an isolated pair of neutral Ni and Nb atoms, lowest electronic state found, classical scattering by the repulsive part of the potential, by centre-of-mass energy by scalar-relativistic PBE0 (remark: not checked against measurements) => σm at 100 eV 3.66 Å², σm at 300 eV 2.37 Å², σm at 1000 eV 1.36 Å², σm at 3000 eV 0.729 Å²
gas-phase reaction Al(CH3)ClI → AlClI + CH3 by a collision-limit estimate on PBE0-D3(BJ) with Lindemann falloff (remark: not checked against measurements) => log₁₀ kub (s⁻¹), upper bound at T = 300 °C and p(N₂) = 100 Pa -12.6
tetragonal (P42/nmc) Hf0.25Zr0.75O2 with Ge on 3.12% of the cation sites, stress-free, one quasi-random Zr24Hf7GeO64 cell by r²SCAN+rVV10 => effective coordination number of Ge 4.0, average bond length of Ge 1.793 angstrom, effective coordination number of Zr 6.6, average bond length of Zr 2.149 angstrom, effective coordination number of Hf 6.7, average bond length of Hf 2.144 angstrom
clean Cu(111), reaction Ru(EtCp)2 → C14H17Ru* + H* (by C-H scission; Ru(EtCp)2 = bis(ethylcyclopentadienyl)ruthenium) at a full inhibitor layer of ethanol (bound by EtOH → C2H5O* + ½ H2; 4.7 per nm²), 1.48 nm² surface unit cell, gas-phase pressure of 10 Pa by transition-state theory on rev-vdW-DF2//r²SCAN+rVV10 (remark: not checked against measurements; an unconfirmed saddle; assumes that the H is carried off; the inhibitors move aside, over an unknown barrier; with estimated vibrations) => log10 of the site-normalized net reaction rate in s⁻¹ at 150 °C, with competing channels neglected -14.1, log10 of the site-normalized net reaction rate in s⁻¹ at 250 °C, with competing channels neglected -11.5, log10 of the site-normalized net reaction rate in s⁻¹ at 350 °C, with competing channels neglected -9.7
*CH₃NCH₂ → *CH₃NCH + *H over Mo(110) by optB88-vdW//rev-vdW-DF2 (remark: not checked against measurements) => surface reaction energy ΔE, each adsorbate in its own cell -0.62 eV
Ru(EtCp)2 adsorbed on AlN(0001), with NH2 on three in four of the top Al atoms and NH3 on the rest, non-dissociative adsorption, θ = 1.00 nm⁻² by ωB97M-V//r²SCAN+rVV10 (remark: not checked against measurements; the slab has an unscreened polarization field) => adsorption energy, negative when adsorption is favourable -0.84 eV
Si-doped antipolar orthorhombic Pbca HfO₂ with 6.25% of the cation sites occupied by Si, εxx = εyy = +3% referred to the polar phase's (111) plane, this phase's own lowest-energy orientation, one SQS realization, Hf₃₀Si₂O₆₄ by r²SCAN+rVV10 => effective coordination number of Si 4.3, average bond length of Si 1.727 angstrom, effective coordination number of Hf 6.6, average bond length of Hf 2.148 angstrom, effective coordination number of O 3.1, average bond length of O 2.096 angstrom
4H-silicon carbide, substitutional Ge on the C site, 4H polytype, hexagonal carbon site, q = +2, 2 unpaired spins, without phonon-carrier scattering, defect density 1e20 cm⁻³ by HSE06 (partly with r²SCAN force constants) + T-matrix and Boltzmann transport (remark: the same calculation in r2SCAN missed its lab check on dopants that give free carriers; the defect's scattering is probably a little low; leaves out scattering by the defect's spin or reorientation; rough, as its electronic state depends on the k-points; the force constants are rough) => average rate of phonon scattering by defects at 2 THz 440 ns⁻¹, average rate of phonon scattering by defects at 3 THz 120 ns⁻¹, average rate of phonon scattering by defects at 4 THz 220 ns⁻¹, average rate of phonon scattering by defects at 6 THz 240 ns⁻¹, average rate of phonon scattering by defects at 8 THz 190 ns⁻¹, average rate of phonon scattering by defects at 12 THz 150 ns⁻¹
SiO₂ in non-crystalline form, reaction Si-O + H2S → Si-SH + H-O of one molecule with one Si-O bond, attack on Si bonded to 4 O, cleaving one typical 1.61 Å bond to O that bridges 2 Si at 158° by transition-state theory on r²SCAN+rVV10 (remark: not checked against measurements; a learned potential made the glass; no tunnelling or back reaction) => log10 of the frequency factor in s⁻¹ at 25 °C, zero-point term included 11.6, log10(k/s⁻¹) at 400 °C, with the molecule already next to the bond -6.7, log10 of the reaction rate per bond in s⁻¹ at 400 °C, in equilibrium with the gas at 1 bar -11.4, log10 of the frequency factor in s⁻¹ at 400 °C, zero-point term included 11.5, log10(k/s⁻¹) at 900 °C, with the molecule already next to the bond 1.0, log10 of the reaction rate per bond in s⁻¹ at 900 °C, in equilibrium with the gas at 1 bar -4.4
baddeleyite-type hafnia, substitutional Zr on the Hf site, charge -1, spin 1/2, about C1 symmetry, nucleus: Zr with 7 O at 2.11 to 2.30 Å, part of the defect and with the most spin by HSE (remark: not checked against measurements) => ⁹¹Zr quadrupole coupling constant CQ -25.7 MHz, asymmetry parameter of the electric-field-gradient (EFG) tensor 0.71
gallium nitride [P6₃mc], ordered substitutional alloy with In occupying 1/2 of the Ga sites, wurtzite-type, uncharged GaInN₂ cell in space group P3m1 with full (0001) monolayers of In, [0001] tensile loading with all other stresses relaxed to zero by RPBE => true axial stress σt under 13.8% tensile strain 22.5 GPa, true axial stress σt under 15% tensile strain 22.4 GPa, true axial stress σt under 15.6% tensile strain 21.8 GPa, true axial stress σt under 16.2% tensile strain 21.2 GPa, true axial stress σt under 17.5% tensile strain 19.5 GPa
gas-phase reaction GaHI2 → GaHI + I by a collision-limit estimate on CCSD(T)//PBE0-D3(BJ) (remark: not checked against measurements) => log10(k∞,max/s⁻¹) at 200 °C -16.1, log10(k∞,max/s⁻¹) at 300 °C -10.4, log10(k∞,max/s⁻¹) at 400 °C -6.4
orthorhombic dimolybdenum carbide [Pbcn], Alᵢ migration, a < c < b by PBEsol on r²SCAN geometries (remark: not checked against measurements) => activation energy for migration in the [001] direction 1.02 eV, Em (3D) 1.83 eV, solution energy at the highest saddle point, relative to bulk Al 5.56 eV
hydroxyl-covered monoclinic ZrO₂(001) with a bridging OH density of 7.5 × 10¹⁴ cm⁻², surface O atom (bonded to 2 Zr, and to Mo of the adsorbate; 0.9 Å below the adsorbate-free surface's top heavy atom) beside the adsorbed product of the step O-H* + MoO2Cl2 → O-MoO2Cl* + HCl, θ = 0.93 nm⁻² by HSE06 ΔSCF on r²SCAN+rVV10 geometries (remark: its lab check passed, but had no case like this; the product may have lower forms) => O 1s core-level binding energy (CLBE, from the surface's pre-adsorption vacuum level, aligned to one measured peak) 534.58 eV, O 1s CLS relative to the substrate component -0.46 eV
GaP [F-43m], slip by 1/2[1-10] on (111), in the shuffle set, under 3% compressive strain along the plane's normal, counting the work against that constant stress by r²SCAN => magnitude of the slip vector 3.855 angstrom
scission of surface-bound CH₃C(C)CHC(C)C into surface-bound CH₃C(C)CHCC and a carbon adatom on Ru(0001) by harmonic transition-state theory on optB88-vdW//rev-vdW-DF2 (remark: the same calculation in rev-vdW-DF2 missed its lab check on barriers) => log10 k_fwd (s⁻¹) at 200 °C 4.4, log10 k_fwd (s⁻¹) at 300 °C 6.0, log10 k_fwd (s⁻¹) at 400 °C 7.2, log10 of the reverse rate coefficient in s⁻¹ per surface site at 300 °C, for unit coverages of the reacting species 2.9